formula, symmetry, case, functional, remark, net magnetization [μB/atom], experiment
Zn2MnSi, "Fm-3m, no. 225", 12 GPa, PBE, -, 0.83, -
VSn2S6, "P-3m1, no. 164", 3 GPa, LDA, -, 0.12, -
hcp nickel, -, "+1.6% [1-100] uniaxial strain, lateral dimensions fixed", PBEsol, -, 0.64, unstrained Ni (Fm-3m): saturation moment per atom = 0.6 μB (bulk)
Mn2NiCuSb2, "R3m, no. 160", -, PBEsol, -, 1.43, -
CoNiSi, "F-43m, no. 216", -, PBE, -, 0.45, -
SrFeO2, "P4/mmm, no. 123", +2.4% (001) biaxial strain, PBEsol, -, 0.80, -
AuNi4In3, "P-6m2, no. 187", -, LDA, -, 0.20, -
MnZn, "Pm-3m, no. 221", -, PBEsol, -, 1.40, -
CoAg2Cu, "Pmm2, no. 25", -1.5% (001) biaxial strain, PBEsol, -, 0.40, -
rhombohedral bismuth iron oxide, -, +1% strain applied along the [0001] axis, r²SCAN, not the ground state, 1.00, "BiFeO3 (perovskite): saturation moment per atom = 0.01 μB (in a saturating field, 5 K, weak ferromagnetism of canted antiferromagnet, epitaxial film, SQUID magnetometry)"
Fe6PtCo, P4/mmm, -3% biaxial strain in the (110) plane, MS2, -, 2.32, -
Na4Cr4PAs3, "Pmm2, no. 25", +2.4% strain applied along the [001] axis, PBE, -, 0.75, -
Mn2CoNi, Pmmm, +2.25% biaxial strain in the (100) plane, PBE, -, 0.32, -
BaMnSb2, "I4/mmm, no. 139", -1.5% strain applied along the [001] axis, PBEsol, -, 0.00, -
TiVO4, "I-4m2, no. 119", initial structure: F222, PBE, -, 0.17, -
MnFeNi, I4mm, "+2.25% uniaxial strain along [001], other dimensions held", PBE, not the ground state, 1.28, -